| formula | space group | method | E − E(mixture or other trial) by ML potential [meV/atom] | machine-learned force field (MLFF) pressure in the DFT-optimised unit cell [GPa] |
|---|---|---|---|---|
| Li4VO2F3 | C2/m | the learned potential PET-OMATPES (at r2SCAN+U's structures) | 34 | -1 |